Computed values

LDA run on Zr4V3CrGe4 (C2/m), at 15 GPa finished: density of states within about 0.4 eV of the Fermi level = 0.491 states/eV per atom
r²SCAN run on δ-niobium nitride finished: density of states within about 0.4 eV of the Fermi level = 0.443 states/eV per atom, highest zone-centre vibration of the computed cell = 448.2 cm⁻¹